| Formula | Case | Method | Remark | Trap charge state in equilibrium with E$_{F}$ at E$_{v}$ of 4H-SiC [e] | q(E$_{F}$ = E$_{C}$), 4H-SiC [e] |
|---|---|---|---|---|---|
| O on C's site with added H near the interface of nitrided SiO2 on the polar faces of 4H-SiC | 6.8 Å into the 4H-SiC from interface 1, the Si face, (0001), of 4H-SiC against nitrided SiO2 | TASK | one site in one model; shallow levels aren't counted; the passivant doesn't stay bonded at the defect | 3 | -1 |